crystal; symmetry; case; method; result
AuSr2; Pnnm; -1.2% biaxial strain in the (010) plane; HSE06; computed band gap 0.00 eV
PdSi2; Pnnm; -; r2SCAN; atomic volume 15.8 Å³ per atom